Computed values

[r²SCAN] Zr3Bi2Sn intermetallic [Cmcm]: density of electronic states g(E) within roughly 0.4 eV on either side of the Fermi level = 0.740 states/eV per atom, GH = 41.11 GPa, VRH Young's modulus = 106.8 GPa, VRH Poisson's ratio = 0.298, longitudinal wave velocity of the polycrystalline aggregate = 3.995 km s⁻¹, vt (polycrystal) = 2.141 km s⁻¹